Calculated properties

Q: What does G0W0@ωB97X-D3(BJ)//ωB97X-D3(BJ) give for gaseous WF6(thf) (name: hexafluoro(tetrahydrofuran)tungsten) (remark: not checked against measurements)?
A: The negative of the energy of occupied level 25 relative to vacuum, counted from the highest, degenerate levels grouped is 25.0 eV, the negative of the energy of occupied level 26 relative to vacuum, counted from the highest, degenerate levels grouped is 26.1 eV, the negative of the energy of occupied level 27 relative to vacuum, counted from the highest, degenerate levels grouped is 33.3 eV, the negative of the energy of occupied level 28 relative to vacuum, counted from the highest, degenerate levels grouped is 36.1 eV and the negative of the energy of occupied level 29 relative to vacuum, counted from the highest, degenerate levels grouped is 37.1 eV.